Simulation summary

compound; case; method; remark; result
free-standing (110) slab of polar orthorhombic (Pca21) ZrO₂ with 5 cation layers; bulk polarization along c, pristine surfaces; r²SCAN+rVV10; not checked against measurements; "surface energy (mean of both faces) 1.98 J/m²; energy relative to the bulk monoclinic (P21/c) phase 951.3 meV per cation; energy of the crystal that it was cut from relative to the bulk monoclinic (P21/c) phase 34.8 meV per cation; magnitude of the difference between its faces' vacuum levels 0.13 eV"
free-standing (100) slab of polar orthorhombic (Pca21) Hf₀.₅Zr₀.₅O₂ with 4 cation layers; P ∥ c, alt. Hf/Zr planes, O swapped for 2 F on both sides, 2× per side per 26 Å²; r²SCAN on r²SCAN+rVV10 geometries; not checked against measurements; "surface energy (mean of both faces, relative to the crystal and free HF and H2O at 0 K) -1.24 J/m²; energy relative to the bulk monoclinic (P21/c) phase and free HF and H2O at 0 K -437.2 meV per cation; energy of the crystal that it was cut from relative to the bulk monoclinic (P21/c) phase 54.6 meV per cation; energy change from the bare film (per O replaced by 2 F, taking up HF and giving off H2O, negative if favorable) -2.224 eV; vacuum level at the polarization's positive face minus that at its negative face -0.03 eV"
freestanding (010)-oriented antipolar Pbca HfO₂ thin film with a thickness of 6 cation layers; 2 adsorbed H₂O per face per 50 Å² surface unit cell, indices based on a 10.0 × 5.2 × 5.0 Å unit cell; PBEsol on r²SCAN+rVV10 geometries; the same calculation in r2SCAN+rVV10 missed its lab check; "surface energy (mean of both faces, relative to the crystal and free H2O at 0 K) 0.41 J/m²; energy change from the bare film (per H2O taken up, negative if favorable) -2.201 eV"